* amorphous InGaZnO4, O atom (bonded to 1 In, 2 Ga and 1 Zn; 3.49 Å from the defect) at interstitial H (charge +1; as a hydroxyl; nearest metals In at 2.4 Å, In at 2.6 Å, Ga at 2.9 Å, In at 3.0 Å and Ga at 3.1 Å): r2SCAN (remark: such values missed their lab check; a learned potential made the glass) ¹⁷O C_Q 3.06 MHz, electric field gradient asymmetry parameter 0.44